First-principles data

formula, space group, system, functional, work function [eV]
Sm2Co7B3(10-11), "P6/mmm, No. 191", terminated by B (out of CoB) over 3 Co, r²SCAN, 3.87
Y2Co7(0001), "R-3m, No. 166", terminated by Co over Y, r²SCAN, 3.24
BaGa2H2(10-11), "P-3m1, No. 164", terminated by H over H, r²SCAN, 3.53
Gd3Co2Ge4, C2/m, "(100) surface, ending in half a plane of Gd over Ge", r²SCAN, 2.85
EuCdSn(10-11), "P6_3mc, No. 186", terminated by half a plane of Eu over Cd, r²SCAN, 2.93
Y6RhTe2, Pnma, "(101) surface, ending in Y over 2 Y", r2SCAN+rVV10, 3.42
La3C3Cl2(010), "P2_1/c, No. 14", terminated by C over Cl, r²SCAN, 2.21
LaNi2As2(001), "P4/nmm, No. 129", terminated by La over As, r²SCAN, 2.27
FeTi3S6(10-10), "P-31c, No. 163", terminated by half a plane of Fe2S4 over Ti3S4, r²SCAN, 5.20
Co2FeSi, Fm-3m, "(100) surface, ending in FeSi over 2 Co", r²SCAN, 4.02
MgCu4Sn, F-43m, "(111) surface, ending in 3 Cu over Mg", r²SCAN, 4.88
Sr2GdO4(100), "Pbam, No. 55", terminated by Gd over Sr, r²SCAN, 3.29
La5Sb3(10-10), "P6_3/mcm, No. 193", terminated by La over La and Sb, r2SCAN+rVV10, 2.88
CeRh2P2(001), "P4/nmm, No. 129", terminated by half a plane of P over Ce, r²SCAN, 3.99
TaNi3, Pmmn, "(010) surface, ending in 2 Ni over TaNi", r²SCAN, 4.67
Ti2GeN, P63/mmc, "(10-11) surface, ending in Ti over N", r²SCAN, 3.56
copper gallium telluride(01-12), "R3m, No. 160", terminated by Te over Te and Ga, r2SCAN+rVV10, 5.52
TiNiSi-type LaPtSn, Pnma, "(101) surface, ending in La over LaPt", r²SCAN, 2.82
Sc4SeS2(10-11), "R-3m, No. 166", terminated by S over Sc and Se, r²SCAN, 3.64
Ca2Rh2Ga3Sn(001), "Cm, No. 8", terminated by Ga over Rh, r²SCAN, 4.15
YFe2Si2(001), "I4/mmm, No. 139", terminated by Y over Si, r²SCAN, 2.59
TiRhPtIn(101), "I-4m2, No. 119", terminated by half a plane of Rh over In, r²SCAN, 4.29
EuZnGe(0001), "P6_3/mmc, No. 194", terminated by ZnGe over Eu, r²SCAN, 4.77
Gd5Au2Sb, I4/mcm, "(001) surface, ending in 2 Gd over GdAu2", r²SCAN, 3.05